[rVV10] Sc2BiSbTe6 (space group Cm), neutral Sc interstitial, 30-atom cell (remark: doubtful: the moment doesn't fit the electron count, so bands are partly filled on this k-mesh): net spin moment of the cell = 0.839 μB, largest spin moment on one atom = 0.063 μB
[DFT (r2SCAN)] GdTlS2 (space group R-3m): largest spin moment on one atom = 7.001 μB
[r2SCAN+D3(BJ)] Ga₂TeS (space group Cm, no. 8), Zn_{Ga} center (site 1 of 6), sublattice concentration 1/18 (remark: doubtful): net spin moment of the cell = 0.500 μB, largest spin moment on one atom = 0.074 μB
[DFT (r2SCAN)] ZrNbNi2Ge4 (space group P4mm), neutral Ni vacancy, 32-atom cell: largest shift of a host atom = 0.230 Å
[hybrid DFT (HSE06)] Tl2HgBr4 (space group C2/m): calculated smallest direct gap = 2.917 eV
[TASK] AuAgK₂S₂ (space group C2/m, no. 12), (100) surface plane, 12.1 Å thick film: electron affinity = 0.4 eV
[HISS] VPt2S4Te2 (space group C2/m), sheet, 2 layers: density of states within about 0.2 eV of the Fermi level = 0.055 states/eV per atom, largest spin moment on one atom = 1.827 μB
[LAK] Si₂As₂O (space group Cmc2₁, no. 36): formation energy = -0.7 eV/atom